r2SCAN on HSE06 geometries gives a Va_Zn center in zinc oxide (ZnO) (charge 0, spin 1, about Cs symmetry, nucleus: Zn with 4 O at 1.93 to 2.01 Å, 2.01 Å from the atom with the most spin, mean of 2 alike) (remark: the isotropic part lacks core polarization) a ⁶⁷Zn isotropic hyperfine interaction A_iso of -9.60 MHz and a ⁶⁷Zn anisotropic hyperfine constant b (A∥ = a + 2b) of 1.24 MHz.

r2SCAN on HSE06 geometries gives a Li_Zn center in indium gallium zinc oxide (InGaZnO4) in P2/m, No. 10 (Ga and Zn ordered in rows, charge +1, spin 1, about C1 symmetry, nucleus: Zn with 4 O at 1.94 to 1.98 Å, 2.54 Å from the atom with the most spin) (remark: the isotropic part lacks core polarization) a ⁶⁷Zn isotropic hyperfine interaction A_iso of -9.58 MHz and a ⁶⁷Zn anisotropic hyperfine constant b (A∥ = a + 2b) of 1.69 MHz.

r2SCAN on HSE06 geometries gives O_i-Zn_Si in Si (charge -1, spin 1/2, about Cs symmetry, nucleus: Zn with 4 Si at 2.34 to 2.48 Å, part of the defect, 2.48 Å from the atom with the most spin) (remark: the isotropic part lacks core polarization) a ⁶⁷Zn isotropic hyperfine interaction A_iso of -10.2 MHz and a ⁶⁷Zn anisotropic hyperfine constant b (A∥ = a + 2b) of 11.2 MHz.

r2SCAN on HSE06 geometries predicts that a Zn_In center in bixbyite In2O3 (charge +1, spin 1, on the In site with 6 O at a mean 2.19 Å, about C2 symmetry, nucleus: Zn with 4 O at 1.97 to 2.11 Å, part of the defect, 2.6 Å from the atom with the most spin) (remark: a lower, rearranged state exists; the isotropic part lacks core polarization) has a ⁶⁷Zn isotropic hyperfine interaction A_iso of -21.6 MHz and a ⁶⁷Zn anisotropic hyperfine constant b (A∥ = a + 2b) of -1.18 MHz.

HSE gives a Zn_Ga center in monoclinic Ga2O3 (charge 0, spin 1/2, on the Ga site with 4 O at a mean 1.84 Å, about Cs symmetry, nucleus: Zn with 4 O at 1.89 to 2.02 Å, part of the defect, 2.02 Å from the atom with the most spin) (remark: the isotropic part lacks core polarization) a ⁶⁷Zn isotropic hyperfine interaction A_iso of -18.4 MHz and a ⁶⁷Zn anisotropic hyperfine constant b (A∥ = a + 2b) of 3.00 MHz.